Calculated properties

According to r2SCAN+rVV10, Ru(0001) bonded to RuO2(101) has a separation work of 3.06 J/m^2, a W_adh (upper limit 2 × metal surface energy) of 3.06 J/m^2, a Young contact angle θY of 93 ° and a separation between the metal and substrate slabs of 1.63 Å.
According to r2SCAN+rVV10, R-3m Bi4Se3(0001) on P63/mmc V2AlC(0001) has an ideal work of separation (W_sep) of 2.77 J/m^2, a minimum atom–atom distance between film and substrate of 2.46 Å and a contact potential difference (CPD) of 0.23 eV.
According to r2SCAN+rVV10, the P-4m2 Ga2AsP(100) [zincblende (110)]/F-43m ZnSe(110) interface has an ideal work of adhesion of 1.51 J/m^2, a d_min across the interface of 2.33 Å and an interface dipole potential step of 0.04 eV.
At the r2SCAN+rVV10 level, TiN(001) bonded to N-ended Ta2N(−12−11) shows a separation work of 2.35 J/m^2, a W_adh (upper limit 2 × metal surface energy) of 2.35 J/m^2, a Young contact angle θY of 71 ° and a separation between the metal and substrate slabs of 1.69 Å.
At the r2SCAN+rVV10 level, the P6_3/mmc Ti2GaN(0001)/P-6m2 WC(10-11) interface shows an ideal work of separation (W_sep) of 5.10 J/m^2, a minimum atom–atom distance between film and substrate of 2.32 Å and a contact potential difference (CPD) of 0.67 eV.
At the r2SCAN+rVV10 level, AgMg(110) bonded to Al-ended Nb2AlC(0001) shows a separation work of 2.33 J/m^2, a W_adh (upper limit 2 × metal surface energy) of 2.18 J/m^2, a Young contact angle θY of 0 ° and a separation between the metal and substrate slabs of 2.28 Å.
According to r2SCAN+rVV10, the I4/mmm Gd2BiO2(101)/R-3m Bi4Se3(0001) interface has an ideal work of separation (W_sep) of 0.71 J/m^2, a minimum atom–atom distance between film and substrate of 2.94 Å and a contact potential difference (CPD) of -2.89 eV.
According to r2SCAN+rVV10, Ia-3 Y2O3(110) on Fm-3m HfO2(110) has an ideal work of separation (W_sep) of 3.32 J/m^2, a minimum atom–atom distance between film and substrate of 2.08 Å and an interface dipole barrier of -1.29 eV.
At the r2SCAN+rVV10 level, W(110) bonded to baddeleyite-structured HfO2(−111) (remark: this method failed a lab check: a work of adhesion's change between two substrates) shows a separation work of 1.93 J/m^2, a W_adh (upper limit 2 × metal surface energy) of 1.93 J/m^2 and a Young contact angle θY of 120 °.
According to r2SCAN+rVV10, the Pm-3m ScPt(111)/I4/mmm Bi2O2Te(101) interface (remark: this method failed a lab check: work of separation) has an ideal work of separation (W_sep) of 2.22 J/m^2.
According to r2SCAN+rVV10, Pt(111) bonded to ZnO(10−10) (remark: this method failed a lab check: a work of adhesion's change between two substrates) has a separation work of 1.65 J/m^2, a W_adh (upper limit 2 × metal surface energy) of 1.65 J/m^2 and a Young contact angle θY of 102 °.
At the r2SCAN+rVV10 level, Cr(110) bonded to MoN(10−11) (remark: this method failed its lab check) shows a separation work of 3.66 J/m^2 and a W_adh (upper limit 2 × metal surface energy) of 3.66 J/m^2.
At the r2SCAN+rVV10 level, the Pm-3m HfRu(111)/P6_3/mcm Sc5Ge3(0001) interface shows an ideal work of separation (W_sep) of 4.54 J/m^2, a minimum atom–atom distance between film and substrate of 2.56 Å and a contact potential difference (CPD) of 1.76 eV.
According to r2SCAN+rVV10, the R-3m Sb(0001)/I-42m Cu2CdGeTe4(110) interface (remark: this method failed a lab check: work of separation) has an ideal work of separation (W_sep) of 0.37 J/m^2.
According to r2SCAN+rVV10, P41212 Ti5Si4(101) on Pm-3m Ca3PN(110) (remark: this method failed a lab check: work of separation) has an ideal work of separation (W_sep) of 1.60 J/m^2.
According to r2SCAN+rVV10, the F-43m HfPdSn(100)/Pnma BaCeO3(010) interface has an ideal work of separation (W_sep) of 1.66 J/m^2, a minimum atom–atom distance between film and substrate of 1.96 Å and an interface dipole barrier of 2.09 eV.
According to r2SCAN+rVV10, the R-3m Sb2Te3(0001)/P-3m1 SnS2(0001) interface has an ideal work of separation (W_sep) of 0.24 J/m^2, a minimum atom–atom distance between film and substrate of 3.58 Å and an interface dipole barrier of -0.53 eV.
According to r2SCAN+rVV10, the Pnma GeS(100)/F-43m ErNiSb(110) interface has an ideal work of separation (W_sep) of 1.14 J/m^2, a minimum atom–atom distance between film and substrate of 2.28 Å and an interface dipole barrier of 0.02 eV.
At the r2SCAN+rVV10 level, Pt(111) on PbO(001) (litharge structure) (remark: this method failed a lab check: a work of adhesion's change between two substrates) shows a separation work of 1.24 J/m^2, a W_adh (upper limit 2 × metal surface energy) of 1.24 J/m^2 and a Young contact angle θY of 114 °.
According to r2SCAN+rVV10, Fm-3m Be2C(111) on Fm-3m ScN(100) has an ideal work of separation (W_sep) of 1.21 J/m^2, a minimum atom–atom distance between film and substrate of 1.67 Å and an interface dipole barrier of 0.43 eV.
According to r2SCAN+rVV10, F-43m ZnTe(110) on R-3c LaAlO3(11-20) has an ideal work of separation (W_sep) of 0.69 J/m^2, a minimum atom–atom distance between film and substrate of 1.97 Å and an interface dipole barrier of 0.90 eV.
According to r2SCAN+rVV10, the Pbcn Mo2C(101)/Fd-3m TiW(110) [bcc (110)] interface has an ideal work of separation (W_sep) of 4.86 J/m^2, a minimum atom–atom distance between film and substrate of 2.10 Å and a contact potential difference (CPD) of -0.34 eV.
According to r2SCAN+rVV10, the Pm-3m HoTl(100)/Fm-3m ZrN(100) interface has an ideal work of separation (W_sep) of 2.40 J/m^2, a minimum atom–atom distance between film and substrate of 2.49 Å and a contact potential difference (CPD) of 1.28 eV.
At the r2SCAN+rVV10 level, the Pna2_1 ZnCl2(010)/Fm-3m PbS(110) interface shows an ideal work of separation (W_sep) of 0.64 J/m^2, a minimum atom–atom distance between film and substrate of 2.27 Å and an interface dipole barrier of 1.96 eV.